PET-OMat-S (machine-learned potential) gives Ti4Al2CN (P-3m1) (+1.5% biaxial strain in the (0001) plane) a mean atomic volume of 14.0 A^3/atom.
PET-MAD-S 1.6 (machine-learned potential) gives C₄Si₃Ta (P3m1) (uniaxial [112̄0] strain of -3%) a mean atomic volume of 11.1 A^3/atom.
DFT (r2SCAN) gives Ga₆NP₃Sb₂ (P3m1) a formation energy per atom of -0.20 eV/atom.
DFT-LDA predicts that a nanosheet of gallium(II) selenide (+0.5% uniaxial strain along the shortest lattice vector) has a conduction band minimum below the vacuum level of 3.81 eV.
DFT (PBE) gives rutile vanadium(IV) oxide (P4₂/mnm) (uniaxial [001] strain of -1.2%) a net magnetic moment μ of 0.33 μ_B/atom.
DFT (PBE) predicts that CSi2 (P-3m1) (+1.5% uniaxial strain along [11-20]) has a DOS near EF (about ±0.2 eV) of 0.203 states/eV per atom.
DFT (PBE) predicts that ordered In₀.₈Ga₀.₂P₀.₂As₀.₈ (I4mm) (under biaxial strain of +2.25% in the (001) plane) has a perpendicular strain ε⊥ along the (001) normal of -1.100 %.
DFT (PBEsol) gives Mn3CuF8 (P-42m) a calculated bandgap energy of 0.00 eV.
SCAN gives scandium copper cobalt sulfide (ScCuCo₂S₄) (P4/mmm) a DOS near EF (about ±0.2 eV) of 0.618 states/eV per atom, a spin polarization near EF of -34.04 % and a max. atomic spin moment ms of 1.606 μB.
GW (G0W0 from PBEsol) gives titanium platinum silicide (TiPtSi) (F4̄3m) (external pressure of 16 GPa) a calculated Eg (direct) of 2.412 eV.
DFT-LDA predicts that Al2NP (R3m) (+2% biaxial strain in the (0001) plane) has a strain energy Es of 6.743 meV atom⁻¹ and a half-trace of the in-plane stress tensor (compression negative) of 4.112 GPa.
vdW-DF2 gives strontium nickel oxide (Sr₃Ni₂O₅) (Immm) ((100) biaxial strain, ε∥ = +2.4%, ε⊥ = 0) (remark: doubtful) a strain energy Es of 12.89 meV atom⁻¹ and a half-trace of the in-plane stress tensor (compression negative) of 5.082 GPa.
DFT (PBEsol) gives matlockite-type BrFSr (P4/nmm) a calculated Eg (direct) of 4.782 eV.
DFT (PBE) gives CHf₂N₂Zr₂ (R3m) (under biaxial strain of -0.75% in the (0001) plane) a mean atomic volume of 13.7 A^3/atom.
MACE-MPA-0 (machine-learned potential) predicts that ordered Hf₀.₇₅Zr₀.₂₅C (Pm3̄m) (at the lattice parameters of Hf₃TaC₄) has a bulk modulus B of 326 GPa.
DFT (PBEsol) gives ScMn4Al8 (I4/mmm) (+1.5% uniaxial strain along [100]) a DOS near EF (about ±0.4 eV) of 0.657 states/eV per atom, a strain energy Es of 2.530 meV atom⁻¹ and a stress along the uniaxial loading direction (positive for tension) of 3.981 GPa.